Calculated properties

Calculations on HF adsorbed on amorphous SiO2 with 4.1 OH per nm² (coverage 0.69 per nm², intact) with rev-vdW-DF2//r2SCAN+rVV10 (remark: the same calculation in r2SCAN+rVV10 missed its lab check; one small patch, and a learned potential made the glass; the surface is metastable, as it has a lower form) yield an E_slab+ads − E_slab − E_ads,free of -0.69 eV.